Simulation summary

Task: estimate the BEEF-vdW, on RPBE's structures result for the (001) facet of Er2NiCu intermetallic in Amm2, no. 38.
Answer: adsorption energy ΔE_ads of OH calculated with the BEEF-vdW functional -2.17 eV, Cl adsorption energy (BEEF-vdW) -2.81 eV and difference in adsorption energies (Cl minus OH) at the BEEF-vdW level -0.64 eV